Computed values

crystal  symmetry  theory  calculated E$_{g}$ [eV]
Rh2TeS2  Pbcn  HSE06 hybrid DFT  0.17
Cs2Ta3I6Cl3  C2/m  HSE06 hybrid DFT  1.69
Ba4 Ca5 P6  P31m, no. 157  HSE06 hybrid DFT  2.08
Bi1 Li1 S2  P2/m, no. 10  DFT (PBE)  1.25